Computed values

Task: estimate the a thermal average over PBEsol's bands (fitted to HSE06's, with spin-orbit coupling) result for hafnium(II) bromide in P6_3/mmc (carriers: holes).
Answer: hole conductivity effective mass (HSE06 bands) 0.514 m_0

Q: What does a thermal average over PBEsol's bands (fitted to HSE06's, with spin-orbit coupling) give for AuCu2NbTe4 in P-42m (carriers: holes)?
A: The hole conductivity effective mass (HSE06 bands) is 0.396 m_0.

Q: What does a thermal average over PBEsol's bands (fitted to HSE06's) give for pseudobrookite-type O5Sc2Ti (carriers: holes)?
A: The hole conductivity effective mass (HSE06 bands) is 1.546 m_0.

Task: estimate the a thermal average over PBEsol's bands (fitted to HSE06's, with spin-orbit coupling) result for MoS2Se2W in P-6m2 (carriers: holes).
Answer: hole conductivity effective mass (HSE06 bands) 0.594 m_0